Simulation summary

beta-trigermanium tetranitride (space group P63/m), (0001) surface plane, film thickness 6.2 Å by DFT (PBE) => mean distance to the nearest neighbour 1.796 Å, distance between the film's outermost nuclei 5.287 Å, shortest distance between two atoms 1.743 Å
MnNi2Al (space group Fm-3m), (1 1 0) surface plane, film thickness 4.0 Å by DFT (PBEsol) => mean distance to the nearest neighbour 2.416 Å, distance between the film's outermost nuclei 2.265 Å, shortest distance between two atoms 2.406 Å
t-barium tin tetrafluoride, 2D sheet, 1L by r2SCAN+D3(BJ) => mean distance to the nearest neighbour 2.323 Å, height between the outermost atoms 8.318 Å, lattice constant a 4.313 Å
Si3C (space group Pmn21), (1 0 0) surface plane, film thickness 10.0 Å by DFT (PBEsol) => mean distance to the nearest neighbour 1.864 Å, distance between the film's outermost nuclei 8.307 Å, shortest distance between two atoms 1.781 Å